First-principles data

formula	case	method	remark	core-level Zn 2p3/2 binding energy (from the vacuum level of the adsorbate-free surface, calibrated to one measured line) [eV]
bare amorphous InGaZnO4	surface Zn atom (bonded to 2 O, and to C of the adsorbate; 1.4 Å below the adsorbate-free surface's top heavy atom) beside the adsorbed product of the step AlMe2* → AlMe* + Me* (earlier: AlMe3 monomer dissociates at its bond to Me), coverage 0.86 per nm²	HSE06 ΔSCF on r2SCAN+rVV10 geometries	its lab check passed, but had no case like this; one small patch, and a learned potential made the glass; its calibration, in a metal, may not carry over; the product may have lower forms	1027.58
ZnO(0001) (wurtzite, hydroxylated, 5.6 bridging OH/nm²)	surface Zn atom (bonded to 3 O, and to N of the adsorbate; 1.6 Å below the adsorbate-free surface's top heavy atom) beside intact adsorbed aniline, coverage 0.92 per nm²	PBEsol ΔSCF on r2SCAN+rVV10 geometries	the slab has an unscreened polarization field; the slab's own field lowers the top's lines by roughly 0.2 eV against the substrate's; its calibration, in a metal, may not carry over; a bond of the surface opens	1024.25